DFT results

Within r²SCAN+rVV10, the reaction O-WF5* + H2 → O-WHF4* + HF (co-reactant's ligand exchange; following O-H* + WF6 → O-WF5* + HF; the grafted W is bonded to one O of the surface) on OH-terminated α-cristobalite SiO<sub>2</sub>(101), 4.9 single SiOH/nm² (1.63 nm² cell) is found to have a Bader net atomic charge on the reacting W atom, transition state of 3.28 e and a Bader net atomic charge on the reacting F atom, transition state of -0.68 e.